DFT results

[RPBE//r2SCAN+rVV10] OH-terminated α-cristobalite SiO₂(101) with 4.9 OH nm⁻² as single silanols, reaction O-SiH2(NHtBu)* + NH3 → O-SiH(NH2)(NHtBu)* + H2 (co-reactant's ligand exchange; following O-H* + SiH2(NHtBu)2 → O-SiH2(NHtBu)* + tBuNH2; the grafted Si is bonded to one O of the surface), simulation box cross-sectional area: 1.63 nm2 (remark: r2SCAN+rVV10 missed its lab check on barriers; a higher saddle may lie on the way): reaction barrier with respect to the adsorbed initial state = 1.67 eV, ΔE_TS (vs. separated reactants) = 1.31 eV